Calculated properties

According to r2SCAN meta-GGA, a Ga atom (bonded to 4 O; 3.60 Å from the defect) at an O vacancy holding two H (charge +2; as one H on metal and a hydroxyl; the missing O was bonded to 1 In, 1 Ga and 1 Zn; nearest metals Ga at 1.8 Å, In at 2.4 Å, Zn at 2.5 Å, Zn at 3.0 Å and Ga at 3.6 Å) in amorphous InGaZnO4 (remark: such values missed their lab check; a learned potential made the glass) has a C_Q(⁷¹Ga) of -15.4 MHz and an asymmetry parameter of the nuclear quadrupole interaction of 0.76.